DFT results

Compound, Symmetry, Case, Functional, Remark, Result
CaPd2In7, I4/mmm, "neutral Ca vacancy, Ca-rich", DFT (r2SCAN), -, formation energy 2.00 eV
B33 TiNi, Cmcm, "(111) surface, no spin", DFT (r2SCAN), -, surface energy 2.09 J/m²
AgHf7O16, "P1, no. 1", -, DFT (r2SCAN), the magnetic order is undecided, largest local moment 0.41 μ_B; magnetisation μ0M 0.04 T; ferromagnetic stabilization energy relative to the lowest competing magnetic order -1 meV per magnetic atom
Zr3SiO8, "I-42m, no. 121", -, "HSE06 with spin-orbit coupling where it matters, at 300 K", -, electron density-of-states effective mass (HSE06) 2.75 m_e
Hg8Cd3RhTe8S4, "Cm, no. 8", -, r2SCAN+rVV10, -, mass density 7.38 g/cm³; energy relative to the most stable decomposition products 123 meV atom⁻¹; energy of cohesion 2.24 eV per atom
scheelite-type ThGeO4, -, -, r2SCAN+rVV10, -, shear modulus μ 72 GPa; elastic modulus 193 GPa
La23CoAl72, "P-6m2, no. 187", -, DFT (r2SCAN), the magnetic order is undecided, net magnetization 0.03 μB/atom
Ag2MgSiSe4, "Pc, no. 7", -, DFT (r2SCAN), -, shear modulus μ 15 GPa; elastic modulus 40 GPa
Mg7Ta16AsO48, "Fmmm, no. 69", -, hybrid DFT (HSE06), -, enthalpy of formation -2.87 eV per atom
SrCa5O6, "P-3m1, no. 164", -, DFT (r2SCAN), -, enthalpy of formation -3.17 eV per atom
Sc3S2, "R-3m, no. 166", -, DFT (r2SCAN), -, mass density 3.38 g/cm³; energy relative to the most stable decomposition products 8 meV atom⁻¹; energy of cohesion 5.29 eV per atom; total density of states (TDOS) at EF 0.56 per eV per atom
SiSe, "Pnma, no. 62", (011) surface, r2SCAN+rVV10, -, depth of the valence band maximum below the vacuum level in semilocal DFT 4.69 eV; semi-local DFT electron affinity (EA) 4.27 eV